Simulation summary

elementary step SiHBr* + * → SiH* + Br* on W(110)
functional: harmonic transition-state theory on r²SCAN+rVV10//rev-vdW-DF2
remark: the same calculation in rev-vdW-DF2 missed its lab check on barriers
log10 of the forward rate constant in s⁻¹ (200 °C): 8.1
log10 of the forward rate constant in s⁻¹ (300 °C): 8.8
log10 of the forward rate constant in s⁻¹ (400 °C): 9.3
log10 of the backward rate constant in s⁻¹ (300 °C, per site at unit coverages): -0.5

step IrCl* + H* → Ir* + HCl* on the Al/Ir-terminated IrAl(110) surface
functional: harmonic transition-state theory on optB88-vdW//rev-vdW-DF2
remark: the same calculation in rev-vdW-DF2 missed its lab check on barriers
log10 of the forward rate constant in s⁻¹ (200 °C, per site at unit coverages): -7.7
log10 of the forward rate constant in s⁻¹ (300 °C, per site at unit coverages): -4.0
log10 of the forward rate constant in s⁻¹ (400 °C, per site at unit coverages): -1.3
log10 of the backward rate constant in s⁻¹ (300 °C, per site at unit coverages): 11.7

reaction Me-amd* → CH3NC(CH3)NCH2* + H* on Ru(10-15), Me-amd: N,N'-dimethylacetamidinate
functional: harmonic transition-state theory on r²SCAN+rVV10//rev-vdW-DF2
remark: the same calculation in rev-vdW-DF2 missed its lab check on barriers
log10 of the forward rate constant in s⁻¹ (200 °C): 7.0
log10 of the forward rate constant in s⁻¹ (300 °C): 8.1
log10 of the forward rate constant in s⁻¹ (400 °C): 8.8
log10 of the backward rate constant in s⁻¹ (300 °C, per site at unit coverages): 5.3

the reaction Al(Me-amd)(C2H5)* → Al(Me-amd)* + C2H5* on Al/Ni-terminated NiAl(110), Me-amd: N,N'-dimethylacetamidinate
functional: harmonic transition-state theory on optB88-vdW//rev-vdW-DF2
remark: the same calculation in rev-vdW-DF2 missed its lab check on barriers
log10 of the forward rate constant in s⁻¹ (200 °C): 4.4
log10 of the forward rate constant in s⁻¹ (300 °C): 5.9
log10 of the forward rate constant in s⁻¹ (400 °C): 7.1
log10 of the backward rate constant in s⁻¹ (300 °C, per site at unit coverages): 10.1

elementary step CHCHO* + * → C$_2$H$_2$* + O* on Mo(110)
functional: harmonic transition-state theory on rev-vdW-DF2
remark: this method missed its lab check on barriers
log10 of the forward rate constant in s⁻¹ (200 °C): 13.0
log10 of the forward rate constant in s⁻¹ (300 °C): 13.1
log10 of the forward rate constant in s⁻¹ (400 °C): 13.1
log10 of the backward rate constant in s⁻¹ (300 °C, per site at unit coverages): -7.9

reaction Sc(C2H5)Cp2* → Sc(C2H4)Cp2* + H* on Al/Sc-terminated Al3Sc(111)
functional: harmonic transition-state theory on r²SCAN+rVV10//rev-vdW-DF2
remark: the same calculation in rev-vdW-DF2 missed its lab check on barriers
log10 of the forward rate constant in s⁻¹ (200 °C): 5.3
log10 of the forward rate constant in s⁻¹ (300 °C): 6.9
log10 of the forward rate constant in s⁻¹ (400 °C): 8.0
log10 of the backward rate constant in s⁻¹ (300 °C, per site at unit coverages): 4.0

B2* ⟶ 2 B* on RuAl(100) with Al termination
functional: harmonic transition-state theory on RPBE//rev-vdW-DF2
remark: the saddle has no imaginary mode on a rigid slab
log10 of the forward rate constant in s⁻¹ (200 °C): 1.5
log10 of the forward rate constant in s⁻¹ (300 °C): 3.6
log10 of the forward rate constant in s⁻¹ (400 °C): 5.1

elementary step HI* + O* → OH* + I* on NiSi$_2$(111) with Si termination
functional: harmonic transition-state theory on r²SCAN+rVV10//rev-vdW-DF2
remark: the same calculation in rev-vdW-DF2 missed its lab check on barriers; the path may rise further; only an estimate, as no saddle converged
log10 of the forward rate constant in s⁻¹ (200 °C, per site at unit coverages): 11.7
log10 of the forward rate constant in s⁻¹ (300 °C, per site at unit coverages): 11.8
log10 of the forward rate constant in s⁻¹ (400 °C, per site at unit coverages): 11.9
log10 of the backward rate constant in s⁻¹ (300 °C, per site at unit coverages): -8.5

the reaction Rh(acac)3* → Rh(CH3C(O)CHC(CH2)O)(acac)2* + H* on Rh(111) precovered with 10.2 Si per nm², 1.57 nm² cell, acac: acetylacetonate
functional: harmonic transition-state theory on optB88-vdW//rev-vdW-DF2
remark: the same calculation in rev-vdW-DF2 missed its lab check on clean surfaces' barriers; the barrier may be too high, as the path starts above the reactants' lowest state; the surface itself rearranges; may be too fast, as any rise to the separated fragments isn't counted
log10 of the forward rate constant in s⁻¹ (200 °C): 1.8
log10 of the forward rate constant in s⁻¹ (300 °C): 3.5
log10 of the forward rate constant in s⁻¹ (400 °C): 4.7
log10 of the reaction probability per collision from the gas (300 °C): -0.1

reaction Si3H8* + Cl* → SiH3SiH2SiH2* + HCl* on Mo/Si-terminated tetragonal MoSi2(110)
functional: harmonic transition-state theory on rev-vdW-DF2
remark: this method missed its lab check on barriers; an adsorbate has partly split
log10 of the forward rate constant in s⁻¹ (200 °C, per site at unit coverages): 2.0
log10 of the forward rate constant in s⁻¹ (300 °C, per site at unit coverages): 4.0
log10 of the forward rate constant in s⁻¹ (400 °C, per site at unit coverages): 5.3

elementary step CH$_2$CH* + * → C$_2$H$_2$* + H* on Ir(111)
functional: harmonic transition-state theory on optB88-vdW//rev-vdW-DF2
remark: the same calculation in rev-vdW-DF2 missed its lab check on barriers
log10 of the forward rate constant in s⁻¹ (200 °C): 9.5
log10 of the forward rate constant in s⁻¹ (300 °C): 10.2
log10 of the forward rate constant in s⁻¹ (400 °C): 10.6
log10 of the backward rate constant in s⁻¹ (300 °C, per site at unit coverages): 6.6

conversion of the ring species cyclo[C(CHCH)CHCHCHCH]* to cyclo[C(CHC)CHCHCHCH]* with release of H* onto Co(0001)
functional: harmonic transition-state theory on optB88-vdW//rev-vdW-DF2
remark: the same calculation in rev-vdW-DF2 missed its lab check on barriers
log10 of the forward rate constant in s⁻¹ (200 °C): 8.8
log10 of the forward rate constant in s⁻¹ (300 °C): 9.6
log10 of the forward rate constant in s⁻¹ (400 °C): 10.1
log10 of the backward rate constant in s⁻¹ (300 °C, per site at unit coverages): 8.7

AlH(CH$_3$)$_2$Cl* → Al(CH$_3$)$_2$Cl* + H* on Al/Rh-terminated RhAl(110)
functional: harmonic transition-state theory on rev-vdW-DF2
remark: this method missed its lab check on barriers; a bond is so stretched that an adsorbate may be little more than its pieces
log10 of the forward rate constant in s⁻¹ (200 °C): 12.8
log10 of the forward rate constant in s⁻¹ (300 °C): 12.8
log10 of the forward rate constant in s⁻¹ (400 °C): 12.8

SiH$_3$SiH$_2$SiH$_2$* → SiH$_3$SiH$_2$* + SiH$_2$* on Ni-terminated δ-Ni$_2$Si(100) (lattice parameters b < a < c)
functional: harmonic transition-state theory on rev-vdW-DF2
remark: this method missed its lab check on barriers; an adsorbate has partly split; only an estimate, as no saddle converged
log10 of the forward rate constant in s⁻¹ (200 °C): 6.8
log10 of the forward rate constant in s⁻¹ (300 °C): 8.0
log10 of the forward rate constant in s⁻¹ (400 °C): 8.8

the reaction TaH2* → TaH* + H* on Si-terminated TaSi2(10-12)
functional: harmonic transition-state theory on rev-vdW-DF2
remark: this method missed its lab check on barriers; the surface itself rearranges
log10 of the forward rate constant in s⁻¹ (200 °C): 7.7
log10 of the forward rate constant in s⁻¹ (300 °C): 8.7
log10 of the forward rate constant in s⁻¹ (400 °C): 9.4
log10 of the backward rate constant in s⁻¹ (300 °C, per site at unit coverages): 10.5

Cl* + Si$_3$H$_8$* → HCl* + SiH$_3$SiH$_2$SiH$_2$* on Si-terminated Mo$_3$Si(110)
functional: harmonic transition-state theory on optB88-vdW//rev-vdW-DF2
remark: the same calculation in rev-vdW-DF2 missed its lab check on barriers
log10 of the forward rate constant in s⁻¹ (200 °C, per site at unit coverages): 0.9
log10 of the forward rate constant in s⁻¹ (300 °C, per site at unit coverages): 3.0
log10 of the forward rate constant in s⁻¹ (400 °C, per site at unit coverages): 4.5

elementary step Ti(CH$_3$)Cl$_3$* + * → TiCl$_3$* + CH$_3$* on Si-terminated TiSi$_2$(111) in the C54 phase
functional: harmonic transition-state theory on r²SCAN+rVV10//rev-vdW-DF2
remark: the same calculation in rev-vdW-DF2 missed its lab check on barriers; the surface itself rearranges
log10 of the forward rate constant in s⁻¹ (200 °C): 10.9
log10 of the forward rate constant in s⁻¹ (300 °C): 11.2
log10 of the forward rate constant in s⁻¹ (400 °C): 11.4
log10 of the backward rate constant in s⁻¹ (300 °C, per site at unit coverages): 7.4
log10 of the reaction probability per collision from the gas (300 °C): 0.0

reaction Al(N(CH3)2)* → Al* + N(CH3)2* on Al-terminated γ-TiAl(110)
functional: harmonic transition-state theory on optB88-vdW//rev-vdW-DF2
remark: the same calculation in rev-vdW-DF2 missed its lab check on barriers
log10 of the forward rate constant in s⁻¹ (200 °C): 3.8
log10 of the forward rate constant in s⁻¹ (300 °C): 5.6
log10 of the forward rate constant in s⁻¹ (400 °C): 6.9
log10 of the backward rate constant in s⁻¹ (300 °C, per site at unit coverages): 9.0